Compound & Symmetry & Method & Ba 5p PDOS per atom integrated over occupied states & Barycentre of the filled part of the Ba 5p band referenced to the Fermi energy [eV] & Au 5d PDOS per atom integrated over occupied states & Barycentre of the filled part of the Au 5d band referenced to the Fermi energy [eV] & In 5s PDOS per atom integrated over occupied states & Barycentre of the filled part of the In 5s band referenced to the Fermi energy [eV] \\
\hline
In$_{2}$AuSr$_{3}$Ba$_{3}$ & No. 189 & r2SCAN & 6.0 & -14.34 & 9.9 & -4.44 & 1.7 & -4.88 \\